DFT results

In vacancy in In3AlAs4 in P-43m was studied in r2SCAN+rVV10 with HSE06 band edges, where its number of unpaired electrons (q = +3) equals 0.00, its number of unpaired electrons (q = +1) equals 0.00, its number of unpaired electrons (q = -2) equals 1 and its number of unpaired electrons (q = -3) equals 0.00.